crystal & space group & system & method & remark & result \\
\hline
W(110)-(2×1)-O surface (0.5 ML, threefold hollow sites) & - & reaction SiMe3(NMe2) → SiMe3* + NMe2* (dissociative adsorption), 1.13 nm² supercell & r²SCAN+rVV10 & not checked against measurements & ΔE$_{ads}$ before reaction (negative if bound) -0.86 eV; energy change on going from the separated reactants to the product -1.51 eV; reaction energy for the lowest-energy site found, from separated reactants to product -1.95 eV \\
initially bare α-quartz SiO2(0001), closed by siloxane bridges, after replacing 7.0 O per nm² by 2 Cl each & - & reaction O(surface) + Cl2(g) → 2 Cl(surface) + 1/2 O2(g), 1.44 nm² cell & rev-vdW-DF2//r²SCAN+rVV10 & not checked against measurements; a rebuilt layer, which a real surface needn't reach & cumulative average reaction energy up to this coverage, starting from zero 0.78 eV \\
gas-phase dissociation WPhCl5 → WCl5 + Ph & - & - & B2GP-PLYP-D3(BJ)//ωB97X-D3(BJ) & not checked against measurements & energy required to break the bond at T = 0 K 1.82 eV \\
initially bare amorphous Al$_{2}$O$_{3}$ surface at an adsorbed HF coverage of 7.2 nm⁻² & - & reaction HF(g) → HF(surface, split or whole), 1.11 nm² supercell & r²SCAN+rVV10 & not checked against measurements; a rebuilt layer, which a real surface needn't reach; one patch of a glass that a learned potential made & cumulative average reaction energy up to this coverage, starting from zero -1.73 eV; average reaction energy from 5.4 per nm² to this coverage -1.26 eV \\
bare Ru(0001) vs. methylated a-SiO$_{2}$ as a SiOCH model (2.8 nm⁻² Si-CH$_{3}$, 1.4 nm⁻² OH) & - & initial uptake of (2,4-dimethylpentadienyl)(ethylcyclopentadienyl)ruthenium with no inhibitor, under 10 Pa of precursor & transition-state theory on r²SCAN+rVV10 (no better than guessing on published processes) & this method missed its lab check on sticking probabilities; first steps on ideal surfaces, not a film's selectivity; one patch of a glass that a learned potential made; the slab may have a lower form; this approach missed its lab check on selectivity; uptake on Ru(0001) may be too high; uptake on SiOCH may be too low & log10 of the relative uptake rate on Ru(0001) versus SiOCH at 250 °C 11.0; log10 of the relative uptake rate on Ru(0001) versus SiOCH at 350 °C 9.5 \\
interface between N-terminated rocksalt TaN(111) and fcc Ir(111) & - & stack given from the bottom upwards, 3:4 matched surface cells, coherency strain up to 0.5%, azimuthal misorientation 30° between successive crystals' close-packed rows & PBEsol+SOC + Landauer transport & the same calculation in r2SCAN missed its lab check on sharp joins of pure metals; an idealized interface & RA 1.75 fΩ m²; mean electron reflection probability 1 − ⟨T⟩, incident from the bottom TaN lead 72.9 %; average reflection probability R for electrons incident from the upper Ir side 76.7 %; specific Landauer conductance (per unit area) 0.4275 ×10¹⁵ S/m² \\
cation-anion co-doped m-Hf$_{0.5}$Zr$_{0.5}$O$_{2}$ (P21/c), Nb on 6.25% of cation sites, N on 3.12% of anion sites & - & fully relaxed, single Hf$_{15}$Zr$_{15}$Nb$_{2}$O$_{62}$N$_{2}$ SQS & HSE06 on r²SCAN+rVV10 geometries & not checked against measurements & top of the occupied states relative to that of the polar Pca2_1 phase, anion-aligned -0.06 eV; ΔE$_{CBM}$ vs polar Pca21 phase (anion alignment) -0.13 eV \\
cubic Si & Fd$\bar{3}$m & B interstitial at the Lomer dislocation, Burgers vector 1/2⟨110⟩, line along ⟨110⟩, glide plane (001), core structure: 5/7 ring, one defect per 15.4 Å of line & HSE06 on r²SCAN geometries & the same calculation in r2SCAN missed its lab check; the crystal between the cell's cores is strongly sheared & dislocation binding energy with the Fermi level at the middle of the band gap, positive if attractive, defect charge +1 in the bulk and -1 at the dislocation core 1.65 eV; E$_{b}$ to the dislocation (q = +1, E$_{b}$ > 0 attractive) 1.04 eV; E$_{b}$ to the dislocation (q = -1, E$_{b}$ > 0 attractive) 2.29 eV \\
an antiparallel bilayer of ZrSe2 in AbC AcB stacking & - & under a vertical pressure of 2 GPa, sites lettered from the bottom, anions in capitals & optB86b-vdW & not checked against measurements; sensitive to the choice of valence shells & vdW gap d$_{vdW}$ (atomic plane to atomic plane) 2.848 angstrom \\
amorphous In-Ga-Zn-O (In:Ga:Zn = 2:2:1) & - & O atom (bonded to 1 In and 2 Ga at 1.85 to 2.16 Å), quenched sample no. 2, free of defects & r²SCAN & such values missed their lab check; a learned potential made the glass & NQCC C_Q for ¹⁷O 5.43 MHz; η$_{Q}$ 0.16 \\
hydroxylated ($\bar{1}$11) surface of monoclinic HfO$_{2}$ with 2.3 terminal and 2.3 bridging OH groups per nm² & - & intact adsorbed acetylacetone (enol), at a coverage of 0.76/nm² & r²SCAN on r²SCAN+rVV10 geometries & at best metastable, as a reacted form is lower; a bond of the surface opens & change in vacuum level on adsorption (after minus before) -0.39 eV \\
atomic Si adsorbed on Rh(211) & - & - & rev-vdW-DF2 & - & minimum adsorbate–surface Si–Rh distance 2.36 angstrom \\
*MoN(CO) → *MoN + *CO on β-Mo$_{2}$N(001) (Mo/N-terminated) & - & - & harmonic transition-state theory on optB88-vdW//rev-vdW-DF2 & the same calculation in rev-vdW-DF2 missed its lab check on barriers; the saddle is mainly another motion than the bond's breaking & log10 of the forward rate coefficient in s⁻¹ at 200 °C 10.4; log10 of the forward rate coefficient in s⁻¹ at 300 °C 10.9; log10 of the forward rate coefficient in s⁻¹ at 400 °C 11.2; log10 of the reverse rate constant in s⁻¹ at 300 °C, per site at unit coverages 11.2 \\
Ru atom inserted into amorphous LaAlO$_{3}$ & - & net charge +4, Fermi energy at midgap, cell average over ground-state sites & PBEsol on r²SCAN geometries & not checked against measurements; a learned potential made the glass & E$_{sol}$ (ref. bulk Ru) 4.46 eV; E$_{sol}$ vs. isolated Ru atom -3.31 eV \\
fifth transition state in the aqueous cleavage of the Si-N bond of Si(NH2)2F-NH2 (a cluster model of silicon nitride) by water (helped by H3PO4) & - & 3 further explicit waters, etchant at 1 mol/L, associative path; at this point: Si-N breaks & ωB97M-V/SMD//B3LYP-D4 & - & Si(central)–N(leaving) Wiberg index 0.07; IAO net charge q(Si) of the central atom 1.89 e; IAO partial charge of the leaving nitrogen atom -0.86 e \\
Zn single atom on a free-standing 1H-WS$_{2}$ monolayer with a single O-for-S substitution in the top S layer & - & relaxed adsorption geometry, approach from above, periodic sheet of 81 atoms & HSE06+rVV10 on r²SCAN+rVV10 geometries & - & HOMO energy relative to the vacuum level on the atom's side -5.79 eV; lowest unoccupied eigenvalue aligned to the electrostatic vacuum potential on the atom's side -3.94 eV \\
OH adsorbed on Mo(110) precovered with 7.1 F per nm² & - & 1.12 nm² cell & RPBE//rev-vdW-DF2 & the same calculation in rev-vdW-DF2 missed its lab check on clean surfaces & formation energy relative to H$_{2}$O(g) and H$_{2}$(g) -0.58 eV; change in adsorption energy relative to the clean surface (positive = weaker binding) 0.30 eV \\
amorphous In-Ga-Zn oxide (In:Ga:Zn = 10:1:1) & - & In atom (neighbours O at 2.13, 2.14, 2.16, 2.23 and 2.23 Å; nearest metal Zn at 3.09 Å; 2.7 Å from the defect) at an O vacancy (charge +1; the missing O was bonded to 4 In; nearest metals In at 2.2 Å, In at 2.3 Å, In at 2.4 Å and In at 2.7 Å) & LAK on r²SCAN geometries & a learned potential made the glass; it may ionize in a larger cell; this form is never the stable one in HSE06 & s-orbital spin population in the atom's PAW sphere 0.008 electrons; p contribution to the atom's net spin in its projector augmented-wave (PAW) sphere 0.000 electrons; spin-up minus spin-down d occupation in the atom's PAW sphere 0.000 electrons \\
clean (001) surface of C54-type TiSi$_{2}$ & - & reaction butanal → C4H7O* + H* (by C-H scission), at a gas pressure of 10 Pa, in a 1.57 nm² simulation cell & transition-state theory on rev-vdW-DF2//r²SCAN+rVV10 & this method missed its lab check on sticking probabilities; other bonds change too; the slab has a lower form & lg(k$_{rev}$/s⁻¹), T = 250 °C 9.4; log10 of the reactive sticking coefficient at 250 °C 0.0 \\
InGaZnO$_{4}$ in the amorphous phase & - & Ga atom (bonded to 4 O at 1.81 to 1.85 Å), quenched sample no. 7, free of defects & r²SCAN & such values missed their lab check; a learned potential made the glass & ⁷¹Ga NMR quadrupolar coupling parameter C_Q -15.7 MHz; η$_{Q}$ 0.52 \\
tetragonal (P42/nmc) ZrO2 with La on 6.25% of the cation sites and Ta on 6.25% of the cation sites & - & stress-free, one quasi-random Zr28La2Ta2O64 cell & HSE & not checked against measurements & computed band-gap energy (counting any defect levels) 5.61 eV \\
amorphous In-Ga-Zn oxide (In:Ga:Zn = 1:1:2) & - & O atom (bonded to 1 In and 2 Ga; 2.40 Å from the defect) at an O vacancy (charge +2; the missing O was bonded to 1 Ga and 2 Zn; nearest metals Zn at 1.9 Å, Zn at 2.1 Å, Ga at 2.6 Å, Ga at 3.1 Å and Zn at 3.2 Å) & r²SCAN & not checked against measurements; a learned potential made the glass; without the cell's charged background, about 0.2 eV higher per unit of positive charge; with the core hole its sign may differ & initial-state O 1s core-level binding energy shift relative to the O average in the defect-free film 0.13 eV; O 1s BE shift (initial state only, same atom, defective minus pristine) 0.38 eV \\
bare Al(111) & - & etch step CCl4(g) → CCl3 (near the surface, with no covalent bond to it) + Cl (on 1 Al) (CCl4 breaking its C-Cl bond), 1.10 nm² cell & r²SCAN+rVV10 & - & zero-point energy correction to the activation barrier, relative to the adsorbed state -0.03 eV; ZPE correction to E$_{TS}$ (referenced to separated reactants) -0.02 eV; ZPE contribution to the adsorption energy of the unreacted adsorbed state 0 eV \\
the reaction MoOI2* → MoI2* + O* on Si-terminated tetragonal MoSi2(112) & - & - & rev-vdW-DF2 & - & Mo-O bond length in the transition state (breaking bond) 2.25 angstrom; ν$_{imag}$ of the transition state (magnitude, slab frozen) 69 cm^-1; Bader charge on the adsorbate in the transition state (net) -1.67 e; ΔE$_{ZPE}$‡ for the forward reaction -0.02 eV \\